At the r²SCAN level, V2Ir3Ga (space group P4/mmm) shows a states at the Fermi level per eV per atom of its element (V 3d) of 1.08, a states at the Fermi level per eV per atom of its element (Ir 5d) of 0.32, a states at the Fermi level per eV per atom of its element (Ga 4s) of 0.022 and a states at the Fermi level per eV per atom of its element (Ga 4p) of 0.080. At the r²SCAN+rVV10 shifted to the HSE06 gap level, CePuBr6 (cerium plutonium bromide) (space group C2/m, no. 12) shows a refractive index at 589 nm (along b) of 1.77, a refractive index at 589 nm (at 35° from a) of 1.84 and a refractive index at 589 nm (at 51° from c) of 1.84. According to r²SCAN+rVV10, InSnSe3 (indium tin selenide) (space group P-31m, no. 162) has an electron mass (in the ab plane) of 0.11 m_e and an electron mass (along c) of 0.20 m_e. According to r²SCAN, the Co-Sn compound CoSn2 (space group C2/m, no. 12) has an interband ε2 (3 eV) of 22 and an interband ε2 (5 eV) of 8.5.